First-principles data

Q: What does rev-vdW-DF2 give for the band of the N-C stretch of CH3 bonded to N (mixed with the C-C stretch of CH3 bonded to C; 2 modes per cell) at the reacting site after the step Si-H* + Hf(NEtMe)4 → Si-Hf(NEtMe)3* + HNEtMe on Si(100)-(2×1), with one H on each dimer atom (1.2 nm² cell) (remark: not checked against measurements; the product may have lower forms)?
A: The integrated IR absorption intensity per cell, polarised along the surface normal is 6.0 km/mol.

Task: estimate the GGA-PBEsol result for the band of the bend of OH bonded to Si (mixed with the bend of CH bonded to two C and Hf; the higher in wavenumber of 2 such; one mode per cell) at the reacting site after the step O-H* + Hf(MeCp)2Me(OMe) → O-Hf(MeCp)2(OMe)* + CH4 on SiO2(101) (α-cristobalite, 4.9 single silanols/nm²) (1.6 nm² cell) (remark: not checked against measurements; the product may have lower forms; rough, from few k-points).
Answer: IR band intensity per simulation cell (sum over both field directions parallel to the surface) 3.6 km/mol